DFT results

1. the aqueous cleavage of the Ga-O bond of Ga(OH)F(H2O)-OGa(OH)2(H2O) (a cluster model of Ga2O3) by HF with H3O⁺, 3 further explicit waters, etchant at 1 mol/L, its parts already together, a path on which the metal first binds the new group: ωB97M-V/SMD//B3LYP-D4 (remark: this method missed its lab check; the metal has fewer neighbors than in many solids, so may react far more easily than its film; the metal may hold too few waters; ωB97M-V's barriers on metals are below measured ones; forms with a further bridge, which can be much lower, were left out) gas-phase electronic part of the Gibbs energy barrier at 25 °C 92.1 kJ/mol, continuum solvation part of the Gibbs energy barrier at 25 °C -44.1 kJ/mol, zero-point part of the Gibbs energy barrier at 25 °C -10.6 kJ/mol, thermal enthalpy part of the Gibbs energy barrier at 25 °C -1.2 kJ/mol, entropic (-TΔS) part of the Gibbs energy barrier at 25 °C 1.1 kJ/mol
2. the aqueous cleavage of the Si-O bond of SiH(GeH3)2-OH (a cluster model of SiGe) by F⁻, 3 further explicit waters, etchant at 1 mol/L, associative path: ωB97M-V/SMD//B3LYP-D4 (remark: this method missed its lab check; rough, as its top isn't a saddle) gas-phase electronic part of the Gibbs energy barrier at 25 °C -43.5 kJ/mol, continuum solvation part of the Gibbs energy barrier at 25 °C 66.5 kJ/mol, zero-point part of the Gibbs energy barrier at 25 °C 8.0 kJ/mol, thermal enthalpy part of the Gibbs energy barrier at 25 °C -2.4 kJ/mol, entropic (-TΔS) part of the Gibbs energy barrier at 25 °C 60.1 kJ/mol